We ran RPBE on Al8Mo3 (space group C2/m) (remark: not checked against measurements; it has a gap in HSE06, so may be no metal) and found that its ballistic-limit conductance per cross-sectional area, current crossing the (001) plane is 0.0176 ×10¹⁵ S/m², its ballistic-limit conductance per cross-sectional area, current crossing the (100) plane is 0.0205 ×10¹⁵ S/m², its ballistic-limit conductance per cross-sectional area, current crossing the (010) plane is 0.0136 ×10¹⁵ S/m², its ballistic-limit conductance per cross-sectional area, current crossing the (110) plane is 0.0147 ×10¹⁵ S/m², its ballistic-limit conductance per cross-sectional area, current crossing the (101) plane is 0.0199 ×10¹⁵ S/m² and its ballistic-limit conductance per cross-sectional area, current crossing the (011) plane is 0.0142 ×10¹⁵ S/m².
We ran r2SCAN meta-GGA on rutile iridium oxide (r2SCAN structure) and found that its ballistic-limit conductance per cross-sectional area, current crossing the (001) plane is 0.522 ×10¹⁵ S/m², its ballistic-limit conductance per cross-sectional area, current crossing the (100) plane is 0.686 ×10¹⁵ S/m², its ballistic-limit conductance per cross-sectional area, current crossing the (110) plane is 0.650 ×10¹⁵ S/m², its ballistic-limit conductance per cross-sectional area, current crossing the (101) plane is 0.579 ×10¹⁵ S/m² and its ballistic-limit conductance per cross-sectional area, current crossing the (111) plane is 0.608 ×10¹⁵ S/m².